Relaxed structures from a DFT study of the reaction SiH3N(CH3)2* → SiH2N(CH3)2* + H* on Ni/Si-terminated NiSi(111) precovered with 2.6 PF3 per nm²

They can include metastable forms and reference structures, such as a clean host or a free molecule. Learned potentials proposed many of the starting structures, and made any amorphous part.

A slab (F9Ni42P3Si48), relaxed in rev-vdW-DF2 with the first 51 atoms held:
102
Lattice="12.2077 0 0 -3.6401 9.4845 0 0 0 25" pbc="T T F"
Si 10.925 0.632 6
Si 5.643 3.794 6
Si 0.36 6.955 6
Ni 10.224 2.833 6.214
Ni 4.942 5.995 6.214
Ni -0.341 9.156 6.214
Si 5.426 0.475 6.349
Si 0.144 3.637 6.349
Si 7.069 6.798 6.349
Si 1.746 1.488 6.425
Si 8.671 4.65 6.425
Si 3.389 7.811 6.425
Ni 3.874 2.291 6.56
Ni -1.409 5.453 6.56
Ni 5.516 8.614 6.56
Si 8.455 1.331 6.774
Si 3.172 4.492 6.774
Si -2.11 7.654 6.774
Ni 6.365 2.25 7.511
Ni 1.083 5.412 7.511
Ni 8.008 8.573 7.511
Ni -0.119 1.743 7.78
Ni 6.806 4.905 7.78
Ni 1.523 8.066 7.78
Si 9.998 2.662 8.517
Si 4.716 5.824 8.517
Si -0.567 8.985 8.517
Ni 2.372 1.702 8.731
Ni 9.297 4.863 8.731
Ni 4.015 8.025 8.731
Si 6.102 0.357 8.942
Si 4.499 2.505 8.866
Si 0.82 3.518 8.942
Si -0.783 5.667 8.866
Si 7.745 6.68 8.942
Si 6.142 8.828 8.866
Ni 8.229 1.16 9.077
Ni 2.947 4.321 9.077
Ni -2.336 7.483 9.077
Si 0.603 0.2 9.291
Si 7.528 3.361 9.291
Si 2.246 6.522 9.291
Ni 10.721 1.119 10.028
Ni 5.438 4.28 10.028
Ni 0.156 7.441 10.028
Ni 4.236 0.612 10.296
Ni -1.046 3.773 10.296
Ni 5.879 6.934 10.296
Si 2.147 1.531 11.033
Si 9.072 4.692 11.033
Si 3.789 7.854 11.033
Ni 6.732 0.564 11.202
Ni 1.435 3.727 11.239
Ni 8.367 6.888 11.221
Si 8.874 1.357 11.404
Si 5.175 2.375 11.436
Si 3.58 4.508 11.392
Si -0.117 5.541 11.421
Si -1.715 7.687 11.413
Si 6.831 8.701 11.464
Ni 0.389 0.02 11.591
Ni 7.311 3.165 11.56
Ni 2.033 6.322 11.553
Si -0.334 2.231 11.786
Si 6.63 5.389 11.858
Si 1.35 8.555 11.863
Ni 9.762 3.153 12.533
Ni 4.523 6.296 12.553
Ni -0.812 9.432 12.631
Ni 3.279 2.599 12.807
Ni -1.966 5.763 12.829
Ni 4.937 8.961 12.807
Si 6.603 0.36 13.571
Si 1.251 3.383 13.63
Ni 0.486 5.617 13.624
Si 8.254 6.659 13.599
Ni 5.728 2.527 13.656
Ni 7.43 8.903 13.688
Si 7.865 3.207 13.892
Si 2.598 6.237 13.868
Si 0.977 0.388 13.976
Ni -0.602 1.959 13.98
Si 4.211 4.361 13.954
Si -0.914 7.45 13.962
Si 9.459 1.255 14.054
Si 5.873 7.352 14.122
Si 4.182 0.992 14.21
Ni 6.413 5.08 14.206
Ni 1.28 8.205 14.21
Si -1.125 4.135 14.257
P -2.14 8.323 15.836
P 6.425 5.068 16.311
P 1.806 8.177 16.263
F 3.319 7.849 16.602
F 8.696 8.657 16.598
F -1.992 6.945 16.671
F -1.147 9.179 16.744
F 6.582 3.675 17.034
F 5.173 5.587 17.122
F 7.54 5.859 17.088
F 1.135 7.141 17.237
F 1.693 9.469 17.16
